compound & symmetry & case & experiment & functional & remark & result \\
\hline
AlCMn3 & Pm-3m, No. 221 & 2.5 GPa & AlCMn3 (perovskite type, Pm-3m) at ambient pressure: ordered moment = 1.25 μB (for Mn) & r2SCAN & - & density of states within about 0.2 eV of the Fermi energy 0.557 states/eV per atom; near-E_F spin polarization -36.60 %; highest spin moment of any atom 3.174 Bohr magnetons \\
CNb2O & P3m1, No. 156 & - & - & r2SCAN & - & density of states within about 0.2 eV of the Fermi energy 0.234 states/eV per atom; Fermi velocity averaged over the Fermi surface 2.835 10⁵ m/s \\
AuPt & P-6m2, No. 187 & - & - & WC & - & density of states within about 0.2 eV of the Fermi energy 0.551 states/eV per atom; Fermi velocity averaged over the Fermi surface 6.647 10⁵ m/s \\
N3TiVZr & P3m1, No. 156 & under uniaxial strain of +0.8% in the [1-100] direction & - & r2SCAN & - & density of states within about 0.2 eV of the Fermi energy 0.505 states/eV per atom; strain energy 0.710 meV atom⁻¹; uniaxial stress (+ tensile, − compressive) 2.938 GPa \\
Ti2IrCo5 & Amm2 & - & - & PBE & - & density of states within about 0.2 eV of the Fermi energy 1.290 states/eV per atom \\
LuAuSn & F-43m & at 1 GPa & - & PBE & - & density of states within about 0.2 eV of the Fermi energy 0.079 states/eV per atom \\
C3Si2Ta & P3m1, No. 156 & - & - & PW91 & - & density of states within about 0.2 eV of the Fermi energy 0.340 states/eV per atom \\
IrMn & Cmmm, No. 65 & - & - & r2SCAN+rVV10 & not the ground state & density of states within about 0.2 eV of the Fermi energy 0.917 states/eV per atom; Fermi velocity averaged over the Fermi surface 4.604 10⁵ m/s; near-E_F spin polarization 3.00 %; highest spin moment of any atom 3.759 Bohr magnetons \\